DFT results

Q: What does LAK give for Ag<sub>2</sub>Mg<sub>4</sub>CaSr (Pmm2, #25)?
A: The DOS within ~0.4 eV of E<sub>F</sub> is 0.561 states/eV per atom.

Q: What does r2SCAN give for a Pd<sub>Cu</sub> center in Al<sub>2</sub>CuAg<sub>2</sub> (R3m, #160) (1 out of 7)?
A: The DOS within ~0.4 eV of E<sub>F</sub> is 0.290 states/eV per atom.

Task: estimate the PBEsol result for HfZrTi2Si8 (Pmm2).
Answer: DOS within ~0.4 eV of E<sub>F</sub> 0.271 states/eV per atom

Task: estimate the rMS-RPBEl result for a H<sub>N</sub> center in PtV<sub>3</sub>N (Pm-3m, #221) (1 out of 7).
Answer: DOS within ~0.4 eV of E<sub>F</sub> 0.866 states/eV per atom

Task: estimate the PBEsol result for Pd<sub>2</sub>CaSb (Pnma, #62).
Answer: DOS within ~0.4 eV of E<sub>F</sub> 0.330 states/eV per atom, G<sub>H</sub> 28.51 GPa, E<sub>VRH</sub> 77.40 GPa, VRH Poisson's ratio 0.357, speed of sound (longitudinal, polycrystalline) 4.115 km s⁻¹ and polycrystalline transverse sound velocity 1.938 km s⁻¹

Task: estimate the PBEsol result for Cu3Au-type InNi<sub>3</sub>.
Answer: DOS within ~0.4 eV of E<sub>F</sub> 1.141 states/eV per atom, near-E<sub>F</sub> spin polarization -27.87 % and max. atomic spin moment m<sub>s</sub> 0.251 μB

Task: estimate the HSE06 result for Bi<sub>2</sub>ZnSr (I4/mmm, #139) (remark: doubtful).
Answer: DOS within ~0.4 eV of E<sub>F</sub> 0.135 states/eV per atom

Task: estimate the r2SCAN result for a neutral N interstitial in Ca3NTe (Pm-3m) (40-atom cell).
Answer: DOS within ~0.4 eV of E<sub>F</sub> 0.293 states/eV per atom

Q: What does r2SCAN+SOC give for a Pb<sub>As</sub> center in ScBaAs (P4/nmm, #129) (1 out of 8)?
A: The DOS within ~0.4 eV of E<sub>F</sub> is 0.932 states/eV per atom.

Q: What does WC give for a Si<sub>C</sub> center (next to 1 Nb and 5 Ti) in Nb<sub>2</sub>Ti<sub>3</sub>C<sub>4</sub> (C2/m, #12) (1 out of 12)?
A: The DOS within ~0.4 eV of E<sub>F</sub> is 0.380 states/eV per atom.

Task: estimate the r2SCAN result for a Pt<sub>Pd</sub> center (next to 7 Au and 3 Pd) in Au<sub>7</sub>Pd<sub>5</sub>Ba (Imm2, #44) (10% Pt-doped).
Answer: DOS within ~0.4 eV of E<sub>F</sub> 0.460 states/eV per atom

Q: What does vdW-DF-cx give for Al<sub>5</sub>W<sub>2</sub> (P4/mbm, #127)?
A: The DOS within ~0.4 eV of E<sub>F</sub> is 0.441 states/eV per atom.